Simulation summary

Crystal, Symmetry, Theory, Remark, Result
Cr₄CoMgO₈, "F4̄3m, #216", r2SCAN+U and HSE06, signs depend on the cell's orientation, "piezoelectric polarisation per unit strain, e14 -0.13 C m⁻²"
Cu₃PSe₃S, "Cm, #8", r²SCAN, signs depend on the cell's orientation, "piezoelectric polarisation per unit strain, e11 -0.10 C m⁻²; piezoelectric polarisation per unit strain, e12 -0.02 C m⁻²; piezoelectric polarisation per unit strain, e13 0.02 C m⁻²; piezoelectric polarisation per unit strain, e15 -0.02 C m⁻²; piezoelectric polarisation per unit strain, e24 0.12 C m⁻²; piezoelectric polarisation per unit strain, e26 0.02 C m⁻²"
TiZnCu₂S₄, "I4̄2m, #121", r²SCAN, signs depend on the cell's orientation, "piezoelectric polarisation per unit strain, e14 0.01 C m⁻²; piezoelectric polarisation per unit strain, e36 -0.15 C m⁻²"
CdCu₂SiTeS₃, "Cm, #8", r²SCAN, signs depend on the cell's orientation, "piezoelectric polarisation per unit strain, e11 -0.04 C m⁻²; piezoelectric polarisation per unit strain, e12 -0.06 C m⁻²; piezoelectric polarisation per unit strain, e13 -0.12 C m⁻²; piezoelectric polarisation per unit strain, e15 0.26 C m⁻²; piezoelectric polarisation per unit strain, e24 -0.23 C m⁻²; piezoelectric polarisation per unit strain, e26 -0.04 C m⁻²"
monoclinic Cu₂SiS₃, -, r²SCAN, signs depend on the cell's orientation, "piezoelectric polarisation per unit strain, e31 -0.12 C m⁻²; piezoelectric polarisation per unit strain, e32 -0.11 C m⁻²; piezoelectric polarisation per unit strain, e33 -0.20 C m⁻²; piezoelectric polarisation per unit strain, e35 -0.01 C m⁻²"
Ag2CdSiTeSe3, Cm, r2SCAN+rVV10 and r2SCAN, signs depend on the cell's orientation, "piezoelectric polarisation per unit strain, e11 0.03 C m⁻²; piezoelectric polarisation per unit strain, e12 0.14 C m⁻²; piezoelectric polarisation per unit strain, e13 0.08 C m⁻²; piezoelectric polarisation per unit strain, e15 0.21 C m⁻²; piezoelectric polarisation per unit strain, e24 -0.21 C m⁻²; piezoelectric polarisation per unit strain, e26 -0.01 C m⁻²"
Al₆MgO₁₀, "Cm, #8", r²SCAN, signs depend on the cell's orientation, "piezoelectric polarisation per unit strain, e31 -0.02 C m⁻²; piezoelectric polarisation per unit strain, e32 -0.02 C m⁻²; piezoelectric polarisation per unit strain, e33 -0.08 C m⁻²; piezoelectric polarisation per unit strain, e35 -0.02 C m⁻²"
Nowotny–Juza ZnLiP, -, r²SCAN, signs depend on the cell's orientation, "piezoelectric polarisation per unit strain, e14 0.66 C m⁻²"
InMnCuTe₃, "Cm, #8", r2SCAN+rVV10 and PBEsol+U, signs depend on the cell's orientation, "piezoelectric polarisation per unit strain, e31 0.05 C m⁻²; piezoelectric polarisation per unit strain, e32 -0.03 C m⁻²; piezoelectric polarisation per unit strain, e33 -0.08 C m⁻²; piezoelectric polarisation per unit strain, e35 -0.03 C m⁻²"
Cr₂Mg₃O₈, "C222₁, #20", r2SCAN+U and HSE06, signs depend on the cell's orientation, "piezoelectric polarisation per unit strain, e14 0.38 C m⁻²; piezoelectric polarisation per unit strain, e25 -0.38 C m⁻²; piezoelectric polarisation per unit strain, e36 -0.35 C m⁻²"
Sr2ZnAsP, Cmc21, r2SCAN+rVV10 and r2SCAN, signs depend on the cell's orientation, "piezoelectric polarisation per unit strain, e15 -0.06 C m⁻²; piezoelectric polarisation per unit strain, e24 -0.55 C m⁻²; piezoelectric polarisation per unit strain, e31 0.04 C m⁻²; piezoelectric polarisation per unit strain, e32 -0.87 C m⁻²; piezoelectric polarisation per unit strain, e33 0.85 C m⁻²"
Ca₃La₃B₅O₁₅, "P6₃mc, #186", r²SCAN, signs depend on the cell's orientation, "piezoelectric polarisation per unit strain, e15 0.05 C m⁻²; piezoelectric polarisation per unit strain, e31 0.08 C m⁻²; piezoelectric polarisation per unit strain, e33 -0.02 C m⁻²"
Mg₂MoO₇Se, "P2₁, #4", r²SCAN, signs depend on the cell's orientation, "piezoelectric polarisation per unit strain, e34 0.05 C m⁻²; piezoelectric polarisation per unit strain, e36 -0.09 C m⁻²"
Ir₂NbScSb₂, "Pmn2₁, #31", r²SCAN, signs depend on the cell's orientation, "piezoelectric polarisation per unit strain, e15 0.39 C m⁻²; piezoelectric polarisation per unit strain, e24 -0.40 C m⁻²; piezoelectric polarisation per unit strain, e31 0.44 C m⁻²; piezoelectric polarisation per unit strain, e32 -0.33 C m⁻²; piezoelectric polarisation per unit strain, e33 0.10 C m⁻²"
Ag2SnTeS2, Cmc21, r2SCAN+rVV10 and r2SCAN, signs depend on the cell's orientation, "piezoelectric polarisation per unit strain, e15 -0.09 C m⁻²; piezoelectric polarisation per unit strain, e24 -0.16 C m⁻²; piezoelectric polarisation per unit strain, e31 -0.19 C m⁻²; piezoelectric polarisation per unit strain, e32 -0.28 C m⁻²; piezoelectric polarisation per unit strain, e33 0.24 C m⁻²"
AlTiO3, P1, r2SCAN+U and HSE06, signs depend on the cell's orientation, "piezoelectric polarisation per unit strain, e31 -0.15 C m⁻²; piezoelectric polarisation per unit strain, e32 0.17 C m⁻²; piezoelectric polarisation per unit strain, e33 0.11 C m⁻²; piezoelectric polarisation per unit strain, e34 0.09 C m⁻²; piezoelectric polarisation per unit strain, e35 -0.34 C m⁻²; piezoelectric polarisation per unit strain, e36 0.19 C m⁻²"